Simulation summary

- α-Ga2O3 (R-3c) with Sn on 3.12% of the Ga sites (1.3×10²¹ cm⁻³), periodic array of neutral dopants, at the undoped r2SCAN lattice: r²SCAN (remark: not checked against measurements) mean lattice strain Δa/a on cell relaxation 0.537 %, c-axis lattice strain upon cell relaxation 0.477 %, fractional change in lattice spacing normal to c if the supercell were relaxed 0.567 %, doping-induced linear strain coefficient β (ε = βN) 4.15 Å3, calculated strain-only band gap change ΔEg on doping -0.182 eV
- bulk BP (F-43m) in which Se substitutes for 6.25% of the P (N_Se = 2.7×10²¹ cm⁻³), periodic arrangement of neutral dopant atoms, cell size and shape as in the undoped r2SCAN bulk: r²SCAN (remark: not checked against measurements) mean lattice strain Δa/a on cell relaxation 0.379 %, doping-induced linear strain coefficient β (ε = βN) 1.42 Å3, calculated strain-only band gap change ΔEg on doping 0.016 eV
- F-43m CdTe host with lithium incorporated at 3.12% of the cadmium lattice positions (4.5×10²⁰ cm⁻³), neutral dopant superlattice, r2SCAN+rVV10 cell parameters of the undoped host: r²SCAN (remark: not checked against measurements) mean lattice strain Δa/a on cell relaxation -0.186 %, doping-induced linear strain coefficient β (ε = βN) -4.13 Å3, calculated strain-only band gap change ΔEg on doping 0.018 eV
- α-Ga2O3:Zr (R-3c) with Zr_Ga on 6.25% of Ga sites, 2.6×10²¹ cm⁻³, periodic arrangement of neutral dopant atoms, cell size and shape as in the undoped r2SCAN bulk: r²SCAN (remark: not checked against measurements) mean lattice strain Δa/a on cell relaxation 1.212 %, c-axis lattice strain upon cell relaxation 1.075 %, fractional change in lattice spacing normal to c if the supercell were relaxed 1.281 %, doping-induced linear strain coefficient β (ε = βN) 4.68 Å3, calculated strain-only band gap change ΔEg on doping -0.410 eV
- hexagonal AlN (P63mc) with Bi substituting for 2.78% of the N atoms (1.3×10²¹ cm⁻³), periodic arrangement of neutral dopant atoms, cell size and shape as in the undoped r2SCAN bulk: r²SCAN (remark: not checked against measurements) mean lattice strain Δa/a on cell relaxation 1.182 %, c-axis lattice strain upon cell relaxation 1.072 %, fractional change in lattice spacing normal to c if the supercell were relaxed 1.237 %, doping-induced linear strain coefficient β (ε = βN) 8.86 Å3, calculated strain-only band gap change ΔEg on doping -0.333 eV